Relaxed structures from a DFT study of Pt on Ga's site in GaAs (F-43m)

They can include metastable forms and reference structures, such as a clean host or a free molecule. Learned potentials proposed many of the starting structures, and made any amorphous part.

A periodic cell (As128Ga127Pt, net moment 3 μB), relaxed in r2SCAN:
256
Lattice="-11.3358 11.3358 11.3358 11.3358 -11.3358 11.3358 11.3358 11.3358 -11.3358" pbc="T T T"
Ga 11.339 8.505 -8.505
Ga 8.504 11.339 -8.505
As 7.086 7.086 -7.086
As 12.755 7.082 -7.082
As 9.919 9.92 -7.088
As 7.082 12.756 -7.082
Ga 5.668 5.669 -5.669
Ga 11.335 5.667 -5.666
Ga 8.503 8.503 -5.67
Ga 5.666 11.335 -5.666
As 7.086 4.252 -4.252
As 4.252 7.086 -4.252
As 9.919 7.086 -4.251
As 7.085 9.919 -4.251
As 12.753 4.25 -4.249
As 4.249 12.753 -4.25
Ga 5.669 2.835 -2.835
Ga 11.335 2.833 -2.833
Ga 17.005 2.833 -2.832
Ga 2.835 5.669 -2.835
Ga 8.502 5.669 -2.834
Ga 14.169 5.667 -2.833
Ga 5.668 8.503 -2.834
Ga 11.336 8.502 -2.835
Ga 2.833 11.335 -2.833
Ga 8.502 11.337 -2.835
Ga 5.667 14.17 -2.833
Ga 2.832 17.006 -2.832
As 1.407 1.408 -1.408
As 7.083 1.417 -1.417
As 12.753 1.417 -1.416
As 18.424 1.416 -1.416
As 4.253 4.254 -1.42
As 9.918 4.251 -1.417
As 15.587 4.25 -1.416
As 1.416 7.084 -1.417
As 7.086 7.086 -1.417
As 12.752 7.085 -1.417
As 4.25 9.919 -1.417
As 9.919 9.919 -1.418
As 1.416 12.754 -1.416
As 7.084 12.753 -1.417
As 4.25 15.587 -1.416
As 1.416 18.424 -1.416
Pt -0.001 0 0
Ga 5.664 0 0
Ga 11.335 0 0
Ga 17.006 0 0
Ga 2.831 2.831 -0.003
Ga 8.5 2.834 -0.001
Ga 14.17 2.834 0.001
Ga -0.001 5.665 0
Ga 5.669 5.669 0.001
Ga 11.335 5.668 0
Ga 2.833 8.501 -0.001
Ga 8.502 8.503 0.001
Ga -0.001 11.336 0
Ga 5.667 11.336 0
Ga 2.833 14.171 0.001
Ga -0.001 17.007 0
As 1.407 -1.408 1.408
As 7.083 -1.417 1.417
As 12.753 -1.417 1.417
As 18.424 -1.416 1.416
As -1.408 1.408 1.408
As 4.247 1.416 1.416
As 9.918 1.417 1.417
As 15.587 1.417 1.417
As 1.415 4.247 1.416
As 7.084 4.25 1.417
As 12.752 4.251 1.417
As -1.417 7.084 1.417
As 4.25 7.084 1.417
As 9.918 7.085 1.417
As 1.416 9.918 1.417
As 7.084 9.919 1.417
As -1.417 12.754 1.417
As 4.25 12.753 1.417
As 1.416 15.588 1.417
As -1.417 18.424 1.416
Ga 5.669 -2.835 2.835
Ga 11.335 -2.833 2.833
Ga 17.005 -2.833 2.833
Ga 2.83 -0.004 2.831
Ga 8.5 -0.001 2.834
Ga 14.17 0.001 2.834
Ga -0.004 2.831 2.831
Ga 5.665 2.832 2.833
Ga 11.336 2.833 2.833
Ga 17.002 2.835 2.835
Ga -2.836 5.669 2.835
Ga 2.832 5.666 2.833
Ga 8.501 5.667 2.833
Ga 14.169 5.669 2.834
Ga -0.001 8.501 2.834
Ga 5.667 8.502 2.833
Ga 11.334 8.502 2.835
Ga -2.834 11.335 2.833
Ga 2.833 11.336 2.833
Ga 8.502 11.335 2.835
Ga 0 14.171 2.834
Ga 5.668 14.169 2.834
Ga -2.833 17.006 2.833
Ga 2.835 17.003 2.835
As 12.753 -4.25 4.25
As 1.416 1.416 4.247
As 4.249 4.25 4.25
As 9.918 4.25 4.25
As 7.083 7.084 4.25
As 4.249 9.918 4.25
As -4.25 12.753 4.25
As 7.086 -4.252 4.252
As 4.253 -1.42 4.254
As 9.918 -1.417 4.251
As 15.587 -1.417 4.25
As 7.084 1.417 4.25
As 12.752 1.417 4.251
As -1.421 4.254 4.254
As 15.585 4.252 4.252
As -4.253 7.086 4.252
As 1.416 7.084 4.25
As 12.752 7.086 4.252
As -1.417 9.919 4.251
As 9.918 9.919 4.252
As 1.416 12.753 4.251
As 7.085 12.752 4.252
As -1.417 15.587 4.25
As 4.252 15.585 4.252
Ga 5.668 -5.669 5.669
Ga 11.335 -5.666 5.667
Ga 2.835 -2.835 5.669
Ga 8.502 -2.834 5.669
Ga 14.169 -2.833 5.667
Ga -0.001 0 5.665
Ga 5.669 0.001 5.67
Ga 11.335 0 5.668
Ga -2.836 2.835 5.669
Ga 2.832 2.832 5.666
Ga 8.501 2.833 5.668
Ga 14.169 2.834 5.669
Ga -5.669 5.669 5.669
Ga 0 5.669 5.67
Ga 5.666 5.667 5.667
Ga 11.336 5.667 5.667
Ga -2.835 8.503 5.669
Ga 2.833 8.502 5.667
Ga 8.5 8.501 5.667
Ga -5.667 11.335 5.667
Ga -0.001 11.336 5.668
Ga 5.666 11.336 5.667
Ga -2.834 14.17 5.668
Ga 2.834 14.169 5.669
As 7.086 -7.086 7.086
As 12.755 -7.082 7.082
As 4.252 -4.252 7.087
As 9.919 -4.252 7.086
As 1.416 -1.417 7.084
As 7.086 -1.418 7.086
As 12.752 -1.417 7.085
As -1.417 1.417 7.084
As 4.25 1.417 7.084
As 9.918 1.417 7.085
As 7.083 4.249 7.084
As -4.253 4.252 7.087
As 1.416 4.25 7.084
As 12.752 4.252 7.086
As -7.087 7.086 7.086
As -1.418 7.086 7.086
As 4.249 7.084 7.084
As 9.915 7.082 7.082
As -4.252 9.919 7.086
As 1.416 9.919 7.085
As 7.082 9.916 7.082
As -7.083 12.756 7.082
As -1.417 12.753 7.085
As 4.251 12.752 7.086
Ga 11.339 -8.505 8.505
Ga 8.503 -5.67 8.504
Ga 5.668 -2.834 8.503
Ga 11.336 -2.835 8.502
Ga 2.833 -0.001 8.501
Ga 8.502 0.001 8.503
Ga -0.001 2.834 8.501
Ga 5.667 2.833 8.502
Ga 11.334 2.835 8.502
Ga -2.835 5.669 8.503
Ga 2.833 5.667 8.502
Ga 8.5 5.667 8.501
Ga -5.67 8.503 8.504
Ga 0 8.503 8.503
Ga 5.666 8.501 8.501
Ga 11.332 8.505 8.505
Ga -8.505 11.339 8.505
Ga -2.835 11.337 8.502
Ga 2.834 11.335 8.502
Ga 8.504 11.332 8.505
As 9.919 -7.089 9.92
As 7.085 -4.252 9.919
As 4.25 -1.417 9.919
As 9.919 -1.418 9.919
As 1.416 1.417 9.918
As 7.084 1.417 9.919
As 4.249 4.25 9.918
As -1.417 4.251 9.919
As 9.918 4.252 9.919
As -4.252 7.086 9.919
As 1.416 7.085 9.919
As 7.082 7.082 9.916
As -7.089 9.92 9.92
As -1.418 9.919 9.919
As 4.251 9.919 9.919
As 9.927 9.928 9.928
Ga 8.504 -8.505 11.339
Ga 5.666 -5.666 11.335
Ga 2.833 -2.833 11.335
Ga 8.502 -2.835 11.337
Ga -0.001 0 11.336
Ga 5.667 0 11.336
Ga -2.834 2.833 11.335
Ga 2.833 2.833 11.337
Ga 8.502 2.835 11.335
Ga -5.667 5.666 11.335
Ga -0.001 5.668 11.336
Ga 5.666 5.667 11.337
Ga -8.505 8.505 11.34
Ga -2.835 8.502 11.337
Ga 2.834 8.502 11.335
Ga 8.504 8.505 11.333
As 7.082 -7.082 12.756
As 4.249 -4.25 12.754
As 1.416 -1.417 12.754
As 7.084 -1.417 12.753
As -1.417 1.417 12.754
As 4.25 1.417 12.753
As -4.25 4.25 12.754
As 1.416 4.251 12.753
As 7.085 4.252 12.753
As -7.083 7.082 12.756
As -1.418 7.085 12.753
As 4.251 7.086 12.753
Ga 5.667 -2.833 14.17
Ga 2.833 0.001 14.171
Ga 0 2.834 14.171
Ga 5.668 2.834 14.169
Ga -2.834 5.667 14.17
Ga 2.834 5.669 14.169
As 4.25 -1.417 15.588
As 1.416 1.417 15.588
As -1.417 4.25 15.588
As 4.252 4.252 15.585
Ga 2.832 -2.833 17.006
Ga -0.001 0 17.007
Ga -2.833 2.832 17.006
Ga 2.835 2.835 17.003
As 1.416 -1.416 18.425
As -1.417 1.416 18.425

A periodic cell (As128Ga127Pt, charge -1, net moment 2 μB), relaxed in r2SCAN:
256
Lattice="-11.3358 11.3358 11.3358 11.3358 -11.3358 11.3358 11.3358 11.3358 -11.3358" pbc="T T T"
As 12.692 9.849 -9.849
Ga 8.543 11.35 -8.527
Ga 11.352 8.438 -8.438
As 7.089 7.087 -7.086
As 9.921 9.907 -7.084
As 7.098 12.749 -7.091
As 12.764 7.031 -7.031
Ga 5.672 5.673 -5.673
Ga 8.505 8.505 -5.666
Ga 14.176 8.491 -5.658
Ga 5.675 11.342 -5.673
Ga 11.334 11.331 -5.675
Ga 11.338 5.635 -5.635
As 7.086 4.253 -4.253
As 4.256 7.096 -4.258
As 12.753 9.916 -4.251
As 4.252 12.754 -4.253
As 12.757 4.226 -4.226
As 9.919 7.08 -4.246
As 7.086 9.922 -4.25
Ga 5.662 2.84 -2.839
Ga 11.333 2.819 -2.819
Ga 17.018 2.826 -2.826
Ga 8.501 5.668 -2.832
Ga 14.174 5.66 -2.825
Ga 5.67 8.508 -2.835
Ga 11.337 8.499 -2.834
Ga 8.503 11.339 -2.835
Ga 5.665 14.172 -2.833
Ga 2.823 17.012 -2.826
As 7.069 1.415 -1.415
As 12.757 1.409 -1.409
As 18.442 1.416 -1.416
As 9.913 4.246 -1.413
As 15.594 4.246 -1.412
As 4.252 4.261 -1.423
As 7.086 7.089 -1.417
As 12.752 7.081 -1.414
As 4.248 9.92 -1.416
As 9.92 9.92 -1.417
As 7.084 12.754 -1.417
As 4.248 15.589 -1.417
As 1.412 18.428 -1.41
Pt 0.166 0 0
Ga 5.638 0 0
Ga 11.332 0 0
Ga 17.027 0 0
Ga 2.799 2.826 -0.044
Ga 8.489 2.83 0
Ga 14.176 2.83 0.005
Ga 5.666 5.671 -0.005
Ga 11.333 5.664 0.002
Ga 2.831 8.5 -0.001
Ga 8.503 8.503 0
Ga 14.169 8.5 0.002
Ga 0.001 11.336 0
Ga 5.667 11.336 0
Ga 2.831 14.172 0.001
Ga -0.002 17.011 0.005
Ga 5.665 17.001 0.006
Ga 2.799 19.846 0.044
As 7.069 -1.415 1.415
As 12.757 -1.409 1.41
As 18.442 -1.416 1.417
As -1.355 1.359 1.359
As 4.203 1.405 1.405
As 9.912 1.416 1.417
As 15.598 1.416 1.416
As 1.412 4.243 1.411
As 7.07 4.244 1.417
As 12.753 4.249 1.418
As -1.417 7.083 1.418
As 4.248 7.083 1.417
As 9.914 7.081 1.418
As 1.415 9.918 1.419
As 7.084 9.918 1.417
As 12.751 9.917 1.418
As -1.416 12.753 1.416
As 4.248 12.752 1.417
As 1.417 15.587 1.42
As 7.086 15.583 1.417
As -1.415 18.42 1.429
As 4.252 18.411 1.424
Ga 5.662 -2.84 2.84
Ga 11.333 -2.819 2.819
Ga 17.018 -2.826 2.826
Ga 2.799 -0.044 2.826
Ga 8.489 0 2.831
Ga 14.176 0.005 2.831
Ga -0.015 2.807 2.808
Ga 5.635 2.817 2.817
Ga 11.332 2.833 2.833
Ga 17.016 2.835 2.835
Ga -2.835 5.664 2.836
Ga 2.823 5.66 2.826
Ga 8.492 5.661 2.832
Ga 14.169 5.668 2.837
Ga -0.004 8.5 2.837
Ga 5.665 8.499 2.834
Ga 11.332 8.499 2.836
Ga -2.833 11.336 2.833
Ga 2.833 11.334 2.836
Ga 8.503 11.333 2.836
Ga 0.001 14.17 2.837
Ga 5.67 14.164 2.836
Ga -2.831 17.003 2.831
Ga 2.84 16.994 2.845
As 12.757 -4.226 4.226
As 9.913 -1.413 4.246
As 15.594 -1.412 4.246
As 1.412 1.41 4.244
As 7.07 1.417 4.244
As 12.753 1.418 4.249
As -1.415 4.245 4.245
As 4.242 4.247 4.248
As 7.086 -4.253 4.253
As 4.252 -1.424 4.261
As 9.915 4.251 4.251
As 15.589 4.251 4.251
As -4.253 7.085 4.253
As 1.416 7.083 4.251
As 7.083 7.083 4.251
As 12.751 7.085 4.253
As -1.421 9.918 4.255
As 4.252 9.918 4.253
As 9.919 9.918 4.253
As 7.086 12.75 4.25
As 1.416 12.75 4.255
As -1.417 15.583 4.256
As 4.256 15.576 4.258
Ga 11.338 -5.635 5.635
Ga 5.672 -5.673 5.673
Ga 8.501 -2.832 5.668
Ga 14.174 -2.825 5.66
Ga 5.665 -0.006 5.671
Ga 11.333 0.001 5.664
Ga -2.835 2.836 5.665
Ga 2.823 2.826 5.66
Ga 8.492 2.832 5.661
Ga 14.169 2.836 5.668
Ga -5.673 5.673 5.673
Ga -0.005 5.664 5.665
Ga 5.663 5.663 5.663
Ga 11.331 5.671 5.672
Ga -2.844 8.504 5.675
Ga 2.834 8.499 5.668
Ga 8.501 8.5 5.672
Ga 14.159 8.51 5.676
Ga -0.003 11.334 5.672
Ga 5.676 11.33 5.674
Ga -2.835 14.168 5.668
Ga 2.838 14.161 5.676
As 12.764 -7.031 7.032
As 7.089 -7.087 7.087
As 4.256 -4.258 7.096
As 9.919 -4.247 7.08
As 7.086 -1.417 7.089
As 12.752 -1.414 7.081
As -1.417 1.417 7.083
As 4.248 1.417 7.083
As 9.914 1.418 7.081
As -4.253 4.253 7.085
As 1.416 4.251 7.083
As 7.083 4.251 7.083
As 12.751 4.253 7.085
As -1.42 7.085 7.085
As 4.254 7.085 7.085
As 9.921 7.091 7.091
As 15.578 7.088 7.089
As -4.266 9.919 7.092
As 1.418 9.918 7.087
As 7.098 9.923 7.092
As -1.422 12.749 7.09
As 4.259 12.748 7.091
Ga 11.352 -8.439 8.439
Ga 8.505 -5.667 8.506
Ga 14.176 -5.658 8.491
Ga 5.67 -2.835 8.508
Ga 11.337 -2.834 8.499
Ga 2.831 -0.001 8.5
Ga 8.503 0 8.503
Ga 14.169 0.002 8.5
Ga -0.004 2.836 8.5
Ga 5.665 2.833 8.5
Ga 11.332 2.836 8.5
Ga -2.844 5.675 8.504
Ga 2.834 5.668 8.5
Ga 8.501 5.671 8.5
Ga -5.701 8.519 8.519
Ga -0.003 8.503 8.503
Ga 5.68 8.501 8.501
Ga 11.321 8.529 8.529
Ga -2.847 11.336 8.506
Ga 2.84 11.331 8.506
Ga 8.543 11.321 8.528
As 12.693 -9.849 9.849
As 9.921 -7.084 9.908
As 12.753 -4.251 9.916
As 7.086 -4.25 9.922
As 4.249 -1.417 9.92
As 9.92 -1.418 9.92
As 1.415 1.419 9.918
As 7.084 1.417 9.918
As 12.751 1.418 9.917
As -1.421 4.255 9.918
As 4.252 4.253 9.918
As 9.919 4.253 9.919
As -4.266 7.092 9.919
As 1.418 7.087 9.918
As 7.098 7.091 9.923
As -7.133 9.931 9.931
As -1.424 9.919 9.92
As 4.262 9.92 9.92
As 9.981 9.977 9.977
Ga 5.676 -5.673 11.342
Ga 11.334 -5.675 11.331
Ga 8.503 -2.835 11.339
Ga 0.001 0 11.336
Ga 5.667 0 11.336
Ga -2.833 2.833 11.337
Ga 2.833 2.836 11.334
Ga 8.503 2.835 11.333
Ga -0.003 5.672 11.335
Ga 5.676 5.673 11.33
Ga -2.847 8.505 11.336
Ga 2.84 8.506 11.332
Ga 8.543 8.527 11.322
Ga 8.543 -8.527 11.35
As 7.098 -7.091 12.749
As 7.086 4.25 12.75
As -1.422 7.09 12.749
As 4.259 7.09 12.748
As 4.252 -4.253 12.754
As 7.084 -1.417 12.754
As -1.416 1.416 12.754
As 4.248 1.417 12.752
As 1.416 4.255 12.751
Ga 5.665 -2.833 14.173
Ga 2.831 0.001 14.172
Ga 0.001 2.837 14.17
Ga 5.67 2.835 14.164
Ga -2.835 5.668 14.168
Ga 2.838 5.676 14.161
As 4.248 -1.417 15.589
As 1.417 1.42 15.587
As 7.086 1.417 15.583
As -1.417 4.256 15.583
As 4.256 4.258 15.576
Ga -0.002 0.005 17.011
Ga 5.666 0.006 17.001
Ga -2.831 2.83 17.003
Ga 2.84 2.845 16.994
As 1.412 -1.41 18.429
As -1.415 1.428 18.42
As 4.252 1.424 18.411
Ga 2.799 0.044 19.846
